- face-centered cubic zirconium: DFT-PBEsol mass per unit volume 6.818 g cm⁻³, mean nearest-neighbour distance 3.156 Å, a-axis length 4.463 Å, shortest Zr nearest-neighbor distance 3.156 Å [measured: Zr (hexagonal, P63/mmc): density 6.51 g/cm³ (298 K)]
- TaW2Cu (F-43m): DFT-PBEsol mass per unit volume 16.64 g cm⁻³, mean nearest-neighbour distance 2.707 Å, a-axis length 6.252 Å, average nearest-neighbor distance at the 8-coordinate Cu site 2.707 Å
- trigonal Al1 In2 N3 (P3m1, no. 156): DFT-PBEsol mass per unit volume 6.003 g cm⁻³, mean nearest-neighbour distance 2.017 Å, a-axis length 3.377 Å, cell length c 8.366 Å, average nearest-neighbor distance at the 4-coordinate In site 2.128 Å
- tetragonal C3 Si5 (P-4m2, no. 115): DFT-PBEsol mass per unit volume 3.018 g cm⁻³, mean nearest-neighbour distance 1.950 Å, a-axis length 3.185 Å, cell length c 9.573 Å, average nearest-neighbor distance at the 4-coordinate C site 1.908 Å
- tetragonal calcium digermanide (I4/mmm, no. 139): DFT-r2SCAN mass per unit volume 4.087 g cm⁻³, mean nearest-neighbour distance 2.523 Å, a-axis length 4.291 Å, cell length c 8.180 Å, mean first-shell distance at the Ge site 2.320 Å
- rock-salt lead telluride (Fm-3m, no. 225), +1% biaxial strain parallel to (001): DFT-PBEsol mass per unit volume 8.154 g cm⁻³, mean nearest-neighbour distance 3.219 Å, smallest first-neighbour distance of tellurium 3.219 Å, longest Te–X distance (X = first-shell neighbor) 3.254 Å, strain perpendicular to the (001) plane -0.075 % [measured: unstrained PbTe (altaite, Fm-3m): density 8.164 g/cm³ (293 K)]
- tetragonal Cu2 Ga1 (I4/mmm, no. 139): DFT-PBEsol mass per unit volume 8.771 g cm⁻³, mean nearest-neighbour distance 2.529 Å, a-axis length 3.046 Å, cell length c 8.035 Å, average nearest-neighbor distance at the 10-coordinate Ga site 2.567 Å
- Ga2S3 (C2/m): DFT-r2SCAN mass per unit volume 4.018 g cm⁻³, mean nearest-neighbour distance 2.302 Å, a-axis length 15.68 Å, lattice parameter b 3.635 Å, cell length c 7.002 Å, β (conventional cell) 102.6 deg [measured: Ga2S3 (β): density 3.63 g/cm³ (300 K)]
- hcp Y (P63/mmc): DFT-PBEsol mass per unit volume 4.706 g cm⁻³, mean nearest-neighbour distance 3.485 Å, a-axis length 3.598 Å, cell length c 5.598 Å, average nearest-neighbor distance at the 12-coordinate Y site 3.542 Å [measured: density 4.469 g/cm³ (α, hcp), a = 3.67 Å (hcp, 298 K)]
- Al (R-3m): DFT-r2SCAN mass per unit volume 1.920 g cm⁻³, mean nearest-neighbour distance 2.608 Å, a-axis length 7.091 Å, cell length c 19.29 Å, mean first-shell distance at the Al site 2.687 Å [measured: Al (fcc, Fm-3m): density 2.702 g/cm³ (293 K)]
- trigonal As1 In3 N2 (P3m1, no. 156): DFT-PBEsol mass per unit volume 6.513 g cm⁻³, mean nearest-neighbour distance 2.231 Å, a-axis length 3.711 Å, cell length c 9.566 Å, average nearest-neighbor distance at the 4-coordinate N site 2.210 Å
- zinc-blende HgSe (F-43m): DFT-PBEsol mass per unit volume 7.998 g cm⁻³, mean nearest-neighbour distance 2.661 Å, a-axis length 6.146 Å, average nearest-neighbor distance at the 4-coordinate Se site 2.661 Å [measured: density 8.25 g/cm³ (300 K), a = 6.085 Å (tiemannite, synthetic, X-ray diffraction)]